PET-OMAD-S (machine-learned potential) run on ordered W0.5Mo0.5GeSi (space group P4/mmm), (110) surface plane, 9.2 Å thick layer finished: surface energy = 1.91 J/m²
BEEF-vdW run on Sn5As4P (space group I4/mmm), (110) surface, 11.3 Å film (remark: doubtful: it includes the strain energy of another functional's geometry) finished: surface energy = 0.31 J/m²
DFT (LDA) run on ordered Sn0.4Ge0.6Se0.8Te0.2 (space group Cm), (010) surface plane, 8.2 Å thick layer (remark: doubtful: it includes the strain energy of another functional's geometry) finished: surface energy = 0.43 J/m²
MACE-MPA-0 (machine-learned potential) run on Pd2NiSb6 (space group P-31m), (11-20) surface, 13.2 Å film finished: surface energy = 0.60 J/m²